Simulation summary

HSE06 on r2SCAN geometries predicts that a Zn atom (bonded to 5 O; 3.09 Å from the defect) at interstitial H (charge -1; as a hydroxyl; nearest metals Zn at 2.7 Å, In at 2.8 Å, Ga at 2.8 Å, In at 3.0 Å and Zn at 3.1 Å) in low-density a-InGaZnO4 model with ρ = 5.24 g·cm⁻³ (remark: such values missed their lab check; a learned potential made the glass; metals trap two of the electrons, and in HSE06 such forms are almost never as stable as charge +1; includes a lasting rearrangement of the glass) has a quadrupole coupling C_Q of ⁶⁷Zn of 22.4 MHz.